Computed values

* single Ti adatom on the Ag(100) surface: RPBE (remark: the same calculation in r2SCAN+rVV10 missed its lab check on barriers) activation energy for adatom hopping along the easiest direction 0.589 eV, surface exchange barrier 0.312 eV
* single Pd adatom on θ-TaN(0001), with a full layer of NH in the places of the next N: rev-vdW-DF2 (remark: the same calculation in r2SCAN+rVV10 missed its lab check on barriers; an idealized termination) activation energy for adatom hopping along the easiest direction 0.093 eV
* one adsorbed Zn atom on the bare (110) surface of InAs: r2SCAN+rVV10 in VASP (remark: this method missed its lab check on barriers) activation energy for adatom hopping along the easiest direction 0.487 eV
* a single Al adatom on Rh(110): RPBE (remark: the same calculation in r2SCAN+rVV10 missed its lab check on barriers) activation energy for adatom hopping along the easiest direction 0.250 eV, hopping diffusion barrier along the second easiest direction 1.314 eV, surface exchange barrier 0.569 eV
* Mo/Ti(0001) (single adatom, 3% biaxial compression): GGA-PBEsol (remark: not checked against measurements; a lower route may have been missed; probably depends on the cell's size; the program warned about an electronic state; functionals disagree on its spin; the clean slab's structure differs between functionals) activation energy for adatom hopping along the easiest direction 0.276 eV
* one Rh atom adsorbed on two epitaxial Rh monolayers constrained to the in-plane lattice of their Cu(111) substrate: RPBE (remark: not checked against measurements; the adatom is partly embedded, or the surface buckles under it; probably depends on the cell's size; the added element's arrangement is assumed) activation energy for adatom hopping along the easiest direction 0.117 eV, hopping diffusion barrier along the second easiest direction 0.117 eV
* single B atom adsorbed on clean TiN(111) with Ti as the outermost layer: r2SCAN+rVV10 (remark: this method missed its lab check on barriers; the program warned about an electronic state; the slab's magnetism may be an artefact) activation energy for adatom hopping along the easiest direction 0.787 eV
* isolated Cu adatom on Al(111) whose top layer contains Bi at a fraction of 1/4: RPBE (remark: not checked against measurements; the search for paths was incomplete; a lower route may have been missed; a lower site may have been missed; the adatom is metastable, as it's lower once it enters or rearranges the surface; the adatom is partly embedded, or the surface buckles under it; the added element's arrangement is assumed) activation energy for adatom hopping along the easiest direction 0.327 eV, surface exchange barrier 0.034 eV